Simulation summary

Q: What does r2SCAN give for ScNi12Sn3 in P4/mmm?
A: The net moment is 0.06 μB per atom.

Q: What does r2SCAN give for iron palladium (FePd) in Pmma, No. 51?
A: The interband ε2 (0.5 eV) is 32, the interband ε2 (0.75 eV) is 28, the interband ε2 (1 eV) is 23, the interband ε2 (1.25 eV) is 21, the interband ε2 (1.5 eV) is 19 and the interband ε2 (2 eV) is 22.

Q: What does r2SCAN give for CrTi2S4 in C2/m, No. 12?
A: The elastic constant (C44) is 46.5 GPa, the elastic constant (C55) is 40.0 GPa, the elastic constant (C66) is 65.5 GPa, the elastic constant (C15) is -10.2 GPa, the elastic constant (C25) is -3.8 GPa and the elastic constant (C35) is -5.5 GPa.

Task: estimate the r²SCAN+rVV10 result for CsTbGeS4 in P21, No. 4.
Answer: hole mass (along b) 0.38 m_e and hole mass (along a) 4.0 m_e